DFT results

With DD-PBE0 on HSE06 geometries, we obtain for Al on Zr's site next to Y on Zr's site in monoclinic ZrO2 in P21/c (charge -1, spin 1/2, about C1 symmetry, nucleus: Zr with 7 O at 2.08 to 2.22 Å, 3.2 Å from the atom with the most spin) (remark: this charge is never the stable one; the isotropic part lacks core polarization) a ⁹¹Zr anisotropic hyperfine coupling constant b (A∥ = a + 2b) of 0.21 MHz.

Calculations on N incorporated on the O sublattice paired with Ta incorporated on the Hf sublattice in ordered Hf0.5Zr0.5O2 in #7 (polar orthorhombic phase, Hf and Zr in alternate (001) planes, charge -1, spin 1/2, on the O site with 2 Hf and 2 Zr at a mean 2.19 Å, about C1 symmetry, nucleus: Zr with 6 O at 2.07 to 2.28 Å and 1 N at 2.09 Å, 3.42 Å from the atom with the most spin) with HSE (remark: hardly checked against measurements for such a metal; the isotropic part lacks core polarization) yield a ⁹¹Zr anisotropic hyperfine coupling constant b (A∥ = a + 2b) of 0.60 MHz.